orthorhombic GaSbTe (space group Pnma), temperature: 600, bands: hse06, carriers: electrons, doping: 19
functional: phonons at Γ and the response to a field (r2SCAN)
total (electronic + ionic) dielectric constant passed to AMSET: 14.4
effective polar optical phonon energy ħω_po: 22 meV

LiPd4O5 (space group P2/m)
functional: r2SCAN meta-GGA
shear modulus: 37 GPa
tensile modulus: 103 GPa

half-Heusler NiZrGe
functional: DFT (PBEsol)
cell volume per atom: 16 Å3/atom

tetragonal SnZnHgTe₄ (space group I4̄)
functional: HSE06 hybrid DFT
theoretical smallest direct gap: 1.25 eV

tetragonal MgLiSb (space group P4/nmm), temperature: 900, bands: hse06, carriers: holes, doping: 19
functional: AMSET without the carriers' screening of phonons (r2SCAN's bands fitted to HSE06's, with spin-orbit coupling)
AMSET hole drift mobility at T = 900 K: 6 cm² V⁻¹ s⁻¹
second-best-axis μ_p at 900 K computed with AMSET: 7 cm² V⁻¹ s⁻¹
POP share of the total hole scattering rate at 900 K (pure crystal): 93 %
inverse hole lifetime due to polar phonons in the impurity-free crystal at 900 K: 557.6 per ps
AMSET-calculated mobility at 900 K for a hole concentration of 10¹⁹ cm⁻³: 6 cm² V⁻¹ s⁻¹
AMSET electrical conductivity at 900 K for a hole concentration of 10¹⁹ cm⁻³: 9 S/cm

cubic IrYH₆ (110) (space group F4̄3m)
functional: r2SCAN meta-GGA
surface energy γ: 0.7 J m-2

Ti2Cu2Be15 (space group R-3m)
functional: r2SCAN meta-GGA
volumetric mass density: 3.41 g cm⁻³
formation energy with respect to competing phases: 9 meV atom⁻¹
crystal binding energy relative to isolated atoms: 4.11 eV per atom
DOS at E_F: 0.25 per eV per atom

monoclinic Si₇Se₁₂S₂ (space group C2)
functional: HSE06 hybrid DFT
theoretical smallest direct gap: 3.61 eV
volumetric mass density: 2.11 g cm⁻³
formation energy with respect to competing phases: 16 meV atom⁻¹

PtSnS4 (space group P2/c)
functional: r2SCAN+rVV10
volumetric mass density: 5.70 g cm⁻³
formation energy with respect to competing phases: -3 meV atom⁻¹
crystal binding energy relative to isolated atoms: 4.16 eV per atom

triclinic AuCu₈Ag₃O₆ (space group P1̄)
functional: AMSET without the carriers' screening of phonons (r2SCAN's bands fitted to HSE06's, with spin-orbit coupling)
n-type carrier mobility at 600 K computed with AMSET: 13 cm² V⁻¹ s⁻¹
(S²σ)_max (n-type, T = 600 K, AMSET): 8.9 μW/(cm K²)
Seebeck coefficient calculated with AMSET at 600 K and an electron concentration of 10¹⁹ cm⁻³: -423 μV/K
maximum figure of merit zT under electron doping at 600 K using an assumed lattice thermal conductivity: 0.40
second-best-axis μ_n at 600 K computed with AMSET: 12 cm² V⁻¹ s⁻¹
electron POP scattering rate at 600 K (undoped crystal): 116.2 per ps

triclinic zinc pyrophosphate (space group P1̄)
functional: HSE06 hybrid DFT
theoretical smallest direct gap: 6.43 eV
volumetric mass density: 4.05 g cm⁻³
formation energy with respect to competing phases: 21 meV atom⁻¹
lab value: Zn2P2O7 (α, C2/c): density = 4.1 g/cm³ (directly measured density)

cubic WTaTi₂ (space group F4̄3m)
functional: r2SCAN meta-GGA
volumetric mass density: 11.32 g cm⁻³
formation energy with respect to competing phases: 49 meV atom⁻¹
crystal binding energy relative to isolated atoms: 6.31 eV per atom
DOS at E_F: 0.97 per eV per atom

cubic Th₇PbO₁₆ (space group Fm3̄m)
functional: HSE06 hybrid DFT
theoretical bandgap energy: 2.4 eV

monoclinic Mn₄RbO₈ (space group C2/m)
functional: r2SCAN meta-GGA
cell volume per atom: 15 Å3/atom

orthorhombic Pt₂SiS₂ (space group Pbcn)
functional: G₀W₀@r2SCAN (with r2SCAN's spin-orbit coupling added)
theoretical lowest direct G₀W₀ quasiparticle gap including SOC: 0.90 eV
theoretical difference between the direct and fundamental band gaps (G0W0+SOC): 0.37 eV

KTaSb2O6 (space group Pa-3)
functional: r2SCAN+U
volumetric mass density: 5.48 g cm⁻³
formation energy with respect to competing phases: 49 meV atom⁻¹

Hf4TiSn3O16 (space group P2)
functional: r2SCAN meta-GGA
ΔH_f: -3.0 eV per atom

tetragonal germanium disulfide (space group P4̄m2)
functional: r2SCAN+rVV10
bulk modulus B: 32 GPa
lab value: GeS2 (amorphous): bulk modulus = 13.5 GPa

orthorhombic GeWO₄ (space group Pna2₁)
functional: r2SCANh
low-frequency dielectric constant: 25

RuAl6Ge2 (space group P-62m), (10-10) surface
functional: r2SCAN meta-GGA
surface energy γ: 0.7 J m-2

orthorhombic BeCr₂SiB₂ (space group Amm2)
functional: r2SCAN meta-GGA
ω_log: 42.1 meV
λ_ep⟨(ħω)²⟩ with the r²SCAN functional: 410 meV²

InBi2 (space group P4/nmm)
functional: r2SCAN meta-GGA
magnetization M: 0.0 μ_B/atom

orthorhombic ruthenium(IV) oxide (space group Pbcn)
functional: r2SCAN+rVV10
remark: only rough, in a semimetal
plasma frequency anisotropy ω_p,mid/ω_p,max along the principal axes: 0.52

hexagonal SiAs₂O₇ (space group P6₃/m)
functional: HSE06 hybrid DFT
cell volume per atom: 13 Å3/atom